Calculated properties

| compound | space group | case | theory | remark | result |
|---|---|---|---|---|---|
| monoclinic RuTaO₄ | C2/m | gap: HSE06, wavelength: 248, period: 100, width: 30, height: 150 | Meep, on r2SCAN | - | extinction ratio of the wire grid at 248 nm 17.0 dB; WGP transmittance at 248 nm 57 % |
| orthorhombic Ca2Si | Pnma | - | Meep, on r2SCAN with the gap of HSE06 | - | extinction ratio of the wire grid at 248 nm 17.6 dB; WGP transmittance at 248 nm 43 % |
| tetragonal Fe₁₁Co₅ | P4/mmm | - | Meep, on r2SCAN | - | extinction ratio of the wire grid at 248 nm 21.1 dB; WGP transmittance at 248 nm 51 % |
| rhombohedral Bi₁₆Te₃ | R3̄m | - | Meep, on r2SCAN+rVV10 | - | extinction ratio of the wire grid at 248 nm 10.7 dB; WGP transmittance at 248 nm 36 % |
| tetragonal La₄ZrN₅ | I4 | gap: HSE06, wavelength: 248, period: 100, width: 30, height: 150 | an index that was given by hand | with an index that was given by hand | extinction ratio of the wire grid at 248 nm 34.8 dB; WGP transmittance at 248 nm 45 %; index of refraction of the film at 248 nm 2.53; imaginary refractive index k of the film at 248 nm 1.38 |
| tetragonal Zr₂PdSb₃ | P4̄m2 | - | Meep, on r2SCAN | - | extinction ratio of the wire grid at 248 nm 29.1 dB; WGP transmittance at 248 nm 51 % |
| CuAsSe | Pnma | - | Meep, on r2SCAN+rVV10 | - | extinction ratio of the wire grid at 248 nm 25.6 dB; WGP transmittance at 248 nm 47 % |
| orthorhombic GdCu₄Ga | Cmmm | - | Meep, on r2SCAN | - | extinction ratio of the wire grid at 248 nm 25.3 dB; WGP transmittance at 248 nm 46 % |